Calculated properties

[r2SCAN+rVV10] ferroelectric o-phase (Pca21) Hf₀.₅Zr₀.₅O₂ (001) layer between two grounded Mo (110) contacts, 8 cation planes thick, ordered alloy, bcc Mo strained to fit the film, abrupt single-domain model, polarization counted from cubic fluorite, with 1 O added for each outermost cation at its top interface, polarized toward the top interface, at the interface that the polarization points away from (remark: not checked against measurements): interface distance d from the film's terminal cations to the electrode's first atomic layer = 2.79 angstrom, corrugation of the electrode plane nearest the film = 0.29 angstrom, QTAIM charge per unit area on the closer half of the electrode = 3.02 e/nm², average atoms-in-molecules (AIM) charge q(O) of the film's outermost oxygen = -1.24 e, maximum height of the film's O atoms above its outermost cation plane = 1.48 angstrom
[r2SCAN+rVV10] bare Cu(111) following sulfur adsorption, 13.7 × 10¹⁴ cm⁻² S added, cell area 0.66 nm² (remark: a rebuilt layer, which a real surface needn't reach; from a provisional projection): average per-bond S–Cu ICOHP of introduced sulfur (coordinated by 5 Cu, at least one exceeding its height by more than 0.6 Å) = -1.78 eV, mean ICOBI bond order of S–Cu bonds for an added S atom bound to 5 Cu with at least one of them over 0.6 Å higher than itself = 0.24
[transition-state theory on rev-vdW-DF2//r2SCAN+rVV10] bare Mo(110) slab, reaction Mo(PhEt)2 → C16H19Mo* + H* (by C-H scission; Mo(PhEt)2 = bis(ethylbenzene)molybdenum) at a full inhibitor layer of bis(dimethylamino)dimethylsilane (bound by SiMe2(NMe2)2 → SiC6H17N2* + ½ H2; 2.0 per nm²), 10 Pa gas pressure, 1.54 nm² cell (remark: not checked against measurements; a structure isn't fully relaxed; assumes that the H is carried off; the inhibitors move aside, over an unknown barrier; with estimated vibrations): log10 of the net rate per site in s⁻¹ at 150 °C, ignoring competing reactions = -8.3, log10 of the net rate per site in s⁻¹ at 250 °C, ignoring competing reactions = -7.1, log10 of the net rate per site in s⁻¹ at 350 °C, ignoring competing reactions = -6.3
[transition-state theory on RPBE//r2SCAN+rVV10] silicon (100)-(2×1) with a single chlorine on each dimer atom, etch step (*Si)SiCl3 → *SiCl + SiCl2(g) (SiCl2 leaving; once the site has reacted with 2 Cl2; Ge in place of one of the site's Si neighbours), cell area 1.18 nm² (remark: r2SCAN+rVV10 missed its lab check on barriers; includes the strain of a crowded layer): log10 of the rate constant for crossing the barrier (in s⁻¹) at 25 °C = 2.0, log10 of the rate constant for crossing the barrier (in s⁻¹) at 250 °C = 6.7, log10 of the rate constant for crossing the barrier (in s⁻¹) at 600 °C = 9.3
[optB88-vdW//rev-vdW-DF2] reaction 3 Ni(iPr-dad)2(g) + 1/2 [AlCl3]2(g) → Ni3Al(s) + 6 CH3CCH(g) + 9 C2H2(g) + 12 HCN(g) + 39/2 H2(g) + 3 HCl(g), iPr-dad: 1,4-diisopropyl-1,4-diazabutadiene (remark: this method missed its lab check, putting depositions too far uphill): E_elec(products) − E_elec(reactants) = 61.60 eV, ΔG at 200 °C with each gas at 1 bar = 21.18 eV, ΔG at 300 °C with each gas at 1 bar = 14.20 eV, ΔG at 400 °C with each gas at 1 bar = 7.18 eV
[HSE06 on r2SCAN+rVV10 geometries] a free-standing (100) film of 8 cation layers cut from tetragonal (P42/nmc) HfO2, indexed on a 3.6 × 3.6 × 5.2 Å cell, with 3 × (O replaced by NH) on each face per 37 Å² cell (remark: not checked against measurements; it may have no barrier to the lower form; rough, as the bare film leaves this phase; only metastable): substitution energy relative to the clean slab, per O replaced by NH, with NH₃ as reactant and H₂O as by-product (negative if exothermic) = 1.105 eV
[RPBE//r2SCAN+rVV10] bare Ru(0001) slab, reaction HexSH → C6H13S* + H* (by S-H scission; HexSH = hexanethiol), supercell area of 1.01 nm² (remark: r2SCAN+rVV10 missed its lab check on barriers; a lower path may exist): barrier height measured from the adsorbed state = 0.14 eV, apparent barrier (transition state vs. separated reactants) = -0.18 eV
[CCSD(T)//ωB97X-D3(BJ)] gas-phase reaction HF + cyclo[NHSiH2NHSiH2] → NH2SiH2NHSiH2F, second reactant: a molecular model of a silazane ring of two Si; surface modeled: silicon nitride (remark: not checked against measurements; a structure keeps a stray imaginary mode): activation enthalpy ΔH‡ at 298 K for the singlet pathway from isolated reactants = 42.4 kJ/mol